According to DFT (r2SCAN), beta-Fe2PO5 (space group I4_1/amd, tetragonal) (+1.6% uniaxial strain along [001]) has a magnetic moment of 0.0 μ_B/atom.